First-principles data

Pt4Pd3 (space group Immm), (100) surface, 5.5 Å film by r2SCAN meta-GGA => average DOS within approximately ±0.2 eV of the Fermi level 1.980 states/eV per atom
Ca4Y3ScTe8 (space group R-3m), Zr substituting for Y, 1 in 6 by optB88-vdW => average DOS within approximately ±0.4 eV of the Fermi level 0.472 states/eV per atom
rhombohedral SrPbSe2(11-20) slab (space group R-3m), 8.7 Å thick film by HSE06 hybrid DFT => E_vac − E_VBM 4.77 eV
MgHg2Zn3Te6 (space group Cm) by DFT (PBEsol) => heat of formation -0.35 eV/atom
In2AsSb (space group C2/m), (100) surface, 13.5 Å film by r2SCAN meta-GGA => surface energy σ 0.61 J/m2
monoclinic V2Se3 (space group P2_1/m) by r2SCAN meta-GGA => lowest q = 0 optical phonon frequency ν_opt (minus sign if imaginary) 57.31 cm^-1
monoclinic FePd6Zn5 (space group C2/m) by DFT (PBEsol) => heat of formation -0.46 eV/atom
orthorhombic La2Zn3Ga4Sn (space group C222), aluminum incorporated on the gallium sublattice (AlGa) (site 2 of 3), site fraction 1/12 by GAM (remark: doubtful: it includes the strain energy of another functional's geometry) => substitution energy 0.48 eV
Ta3WMo2, slab cut parallel to the (100) plane, thickness: approx. 9 Å, indexing: ordered cell by HSE06 hybrid DFT => vacuum work function 4.86 eV
orthorhombic Cu2HgSiS2Se2 (space group Fmm2) by r2SCAN meta-GGA => heat of formation -0.43 eV/atom
β-zirconium monosilicide(100) slab, 7.5 Å thick film by r2SCAN+D3(BJ)-ATM => vacuum work function 4.00 eV
tetragonal UMn4P2 (space group P4_2/mnm) by r2SCAN meta-GGA => volume per atom 12.6 A^3/atom